First-principles data

| compound | functional | remark | result |
|---|---|---|---|
| amorphous Si68Al32 oxynitride with 68% N | r2SCAN+rVV10 | a learned potential made the glass | mean Born charge of Al 2.77 e; mean Born charge of N -2.34 e; mean Born charge of O -2.00 e; mean Born charge of Si 3.20 e |
| (SnO<sub>2</sub>)<sub>0.65</sub>(ZnO)<sub>0.35</sub> glass | r2SCAN+rVV10 | a learned potential made the glass | mean Born charge of O -2.07 e; mean Born charge of Sn 4.05 e; mean Born charge of Zn 2.25 e |
| (La<sub>2</sub>O<sub>3</sub>)<sub>0.61</sub>(Al<sub>2</sub>O<sub>3</sub>)<sub>0.39</sub> glass | r2SCAN+rVV10 | a learned potential made the glass | mean Born charge of Al 2.65 e; mean Born charge of La 4.00 e; mean Born charge of O -2.32 e |
| amorphous Zn79Si21 oxide | r2SCAN+rVV10 | a learned potential made the glass | mean Born charge of O -1.89 e; mean Born charge of Si 3.15 e; mean Born charge of Zn 2.06 e |
| amorphous As27Si23Se50 | r2SCAN+rVV10 | a learned potential made the glass | mean Born charge of As 0.37 e; mean Born charge of Se -1.21 e; mean Born charge of Si 2.20 e |
| (Ta<sub>2</sub>O<sub>5</sub>)<sub>0.77</sub>(TiO<sub>2</sub>)<sub>0.23</sub> glass | r2SCAN+rVV10 | a learned potential made the glass | mean Born charge of O -2.55 e; mean Born charge of Ta 6.36 e; mean Born charge of Ti 5.13 e |
| (SiO<sub>2</sub>)<sub>0.89</sub>(ZrO<sub>2</sub>)<sub>0.11</sub> glass | r2SCAN+rVV10 | a learned potential made the glass; the cells have voids | mean Born charge of O -1.70 e; mean Born charge of Si 3.30 e; mean Born charge of Zr 4.13 e |
| (SiO<sub>2</sub>)<sub>0.588</sub>(La<sub>2</sub>O<sub>3</sub>)<sub>0.176</sub>(HfO<sub>2</sub>)<sub>0.235</sub> glass | r2SCAN+rVV10 | a learned potential made the glass | mean Born charge of Hf 4.54 e; mean Born charge of La 4.08 e; mean Born charge of O -2.05 e; mean Born charge of Si 3.32 e |
| amorphous As17Se83 | r2SCAN+rVV10 | a learned potential made the glass | mean Born charge of As 1.62 e; mean Born charge of Se -0.33 e |
| amorphous Zn66Si22Ga12 oxide | r2SCAN+rVV10 | a learned potential made the glass | mean Born charge of Ga 2.83 e; mean Born charge of O -1.89 e; mean Born charge of Si 3.20 e; mean Born charge of Zn 2.08 e |
| (Al<sub>2</sub>O<sub>3</sub>)<sub>0.528</sub>(B<sub>2</sub>O<sub>3</sub>)<sub>0.324</sub>(SiO<sub>2</sub>)<sub>0.148</sub> glass | r2SCAN+rVV10 | a learned potential made the glass | mean Born charge of Al 2.80 e; mean Born charge of B 2.17 e; mean Born charge of O -1.69 e; mean Born charge of Si 3.15 e |
| (SnO<sub>2</sub>)<sub>0.437</sub>(ZnO)<sub>0.414</sub>(In<sub>2</sub>O<sub>3</sub>)<sub>0.149</sub> glass | r2SCAN+rVV10 | a learned potential made the glass | mean Born charge of In 3.34 e; mean Born charge of O -2.10 e; mean Born charge of Sn 4.01 e; mean Born charge of Zn 2.19 e |
| (HfO<sub>2</sub>)<sub>0.53</sub>(MgO)<sub>0.47</sub> glass | r2SCAN+rVV10 | a learned potential made the glass | mean Born charge of Hf 4.71 e; mean Born charge of Mg 2.12 e; mean Born charge of O -2.28 e |
| Si<sub>12</sub>B<sub>10</sub>C<sub>46</sub>H<sub>32</sub> glass (at.%, 2.359 g/cm3) | r2SCAN+rVV10 | a learned potential made the glass | mean Born charge of B 1.17 e; mean Born charge of C -0.85 e; mean Born charge of H -0.03 e; mean Born charge of Si 2.34 e |
| (HfO<sub>2</sub>)<sub>0.826</sub>(Al<sub>2</sub>O<sub>3</sub>)<sub>0.087</sub>(TiO<sub>2</sub>)<sub>0.087</sub> glass | r2SCAN+rVV10 | a learned potential made the glass | mean Born charge of Al 3.07 e; mean Born charge of Hf 4.98 e; mean Born charge of O -2.42 e; mean Born charge of Ti 4.67 e |
| (Nb<sub>2</sub>O<sub>5</sub>)<sub>0.286</sub>(HfO<sub>2</sub>)<sub>0.429</sub>(La<sub>2</sub>O<sub>3</sub>)<sub>0.143</sub>(TiO<sub>2</sub>)<sub>0.143</sub> glass | r2SCAN+rVV10 | a learned potential made the glass | mean Born charge of Hf 5.21 e; mean Born charge of La 4.45 e; mean Born charge of Nb 5.84 e; mean Born charge of O -2.50 e; mean Born charge of Ti 4.81 e |